{"formula": "amorphous Si3N4 with 4.3×10¹⁴ cm⁻² NH2 and 4.3×10¹⁴ cm⁻² NH", "case": "reaction [CHO2]* + Mo(CO)6 → [CHO2]Mo(CO)5* + CO at a full inhibitor layer of HCOOH (bound by HCOOH + NH2* → CHO2* + NH3; 4.3 per nm²), cell footprint 1.16 nm²", "xc": "rev-vdW-DF2//r2SCAN+rVV10", "remark": "not checked against measurements; an unconfirmed saddle; its edge-sharing tetrahedra may be unusually reactive; one patch of a glass that a learned potential made; the slab has a lower form", "energy of the transition state with respect to the separated reactants [eV]": 0.91, "E_a from the adsorbed state [eV]": 1.37}
{"formula": "bare Ru(0001) slab", "case": "reaction HfI4 → HfI3* + I* at a full inhibitor layer of butanal (bound by butanal → C4H7O* + ½ H2; 3.8 per nm²), less one molecule per cell,, cell footprint 1.57 nm²", "xc": "rev-vdW-DF2//r2SCAN+rVV10", "remark": "not checked against measurements; from a constrained structure, not a true saddle; the inhibitors move aside, over an unknown barrier", "energy of the transition state with respect to the separated reactants [eV]": -3.55, "increase in TS energy caused by the inhibitor, relative to the uninhibited surface, each at its best site [eV]": 1.39}
{"formula": "α-cristobalite SiO2(101) surface with 4.9 NH2 groups per nm²", "case": "reaction NH2* + aniline → NHPh* + NH3, cell footprint 1.63 nm²", "xc": "ωB97M-V//r2SCAN+rVV10 with a CCSD(T) cluster correction", "remark": "r2SCAN+rVV10 missed its lab check on barriers; the slab has a lower form; the surface is metastable, as it has a lower form", "energy of the transition state with respect to the separated reactants [eV]": 0.99}
{"formula": "bare W(110) slab", "case": "reaction MoF6 → MoF5* + F* at a full inhibitor layer of bis(dimethylamino)dimethylsilane (bound by SiMe2(NMe2)2 → SiC4H12N* + C2H6N*; 1.3 per nm²), less one molecule per cell,, cell footprint 1.48 nm²", "xc": "r2SCAN+rVV10", "remark": "not checked against measurements; from a constrained structure, not a true saddle", "energy of the transition state with respect to the separated reactants [eV]": -4.45, "increase in TS energy caused by the inhibitor, relative to the uninhibited surface, each at its best site [eV]": -1.21}
{"formula": "amorphous Al2O3 surface with an OH density of 7.2 nm⁻²", "case": "reaction Ru(tmm)(CO)3 → Ru(tmm)(CO)2* + CO (Ru(tmm)(CO)3 = tricarbonyl(trimethylenemethane)ruthenium) at a full inhibitor layer of butylphosphonic acid (bound by BuPO3H2 + OH* → PC4H10O3* + H2O; 5.4 per nm²), cell footprint 1.11 nm²", "xc": "ωB97M-V//r2SCAN+rVV10", "remark": "not checked against measurements; a structure isn't fully relaxed; a surface atom is drawn up, over an unknown barrier; from a constrained structure, not a true saddle; one patch of a glass that a learned potential made; the reference layer relaxed to a lower form; the slab has a lower form", "energy of the transition state with respect to the separated reactants [eV]": 14.81, "E_a from the adsorbed state [eV]": 15.43, "increase in TS energy caused by the inhibitor, relative to the uninhibited surface, each at its best site [eV]": 14.10}
{"formula": "amorphous HfO2 with 6.7 OH per nm²", "case": "reaction O-H* + HfCp2Cl2 → O-Hf(C5H5)Cl2* + CpH (HfCp2Cl2 = dichlorobis(cyclopentadienyl)hafnium) at a full inhibitor layer of acetylacetone (enol) (bound by Hacac + OH* → C5H7O2* + H2O; 3.3 per nm²), 1.19 nm² cell", "xc": "r2SCAN+rVV10", "remark": "not checked against measurements; from a constrained structure, not a true saddle; one patch of a glass that a learned potential made", "energy of the transition state with respect to the separated reactants [eV]": 3.25, "E_a from the adsorbed state [eV]": 3.93, "increase in TS energy caused by the inhibitor, relative to the uninhibited surface, each at its best site [eV]": 3.96}
{"formula": "pristine (100) surface of TiN", "case": "reaction WF6 → WF5* + F* at a full inhibitor layer of butanethiol (bound by BuSH → C4H9S* + ½ H2; 5.6 per nm²), cell footprint 1.78 nm²", "xc": "rev-vdW-DF2//r2SCAN+rVV10", "remark": "not checked against measurements; an unconfirmed saddle; other bonds change too; the inhibitors move aside, over an unknown barrier; the reference layer relaxed to a lower form", "energy of the transition state with respect to the separated reactants [eV]": 1.77, "increase in TS energy caused by the inhibitor, relative to the uninhibited surface, each at its best site [eV]": 4.13}
{"formula": "amorphous TiO2 surface with an OH density of 4.1 nm⁻²", "case": "reaction O-H* + MoO2Cl2 → O-MoO2Cl* + HCl at a full inhibitor layer of bis(dimethylamino)dimethylsilane (bound by SiMe2(NMe2)2 + H* → SiC4H12N* + C2H7N; 2.0 per nm²), less one molecule per cell,, cell footprint 1.46 nm²", "xc": "optB88-vdW//r2SCAN+rVV10", "remark": "not checked against measurements; one patch of a glass that a learned potential made", "energy of the transition state with respect to the separated reactants [eV]": -0.23, "E_a from the adsorbed state [eV]": 0.81, "increase in TS energy caused by the inhibitor, relative to the uninhibited surface, each at its best site [eV]": 0.55, "adsorbed-product state energy with respect to the isolated reactants [eV]": -0.82, "overall reaction energy, separated reactants to separated products [eV]": -0.42}